| crystal | symmetry | functional | remark | energy relative to the composition-weighted average of Li2SnGeS4 and Li2SnGeSe4 in their Cm forms [meV per atom] |
|---|---|---|---|---|
| Li2SnGeSeS3 | Cm | DFT-PBEsol | doubtful: the cell and its end members may not have kept one structure | 5.531 |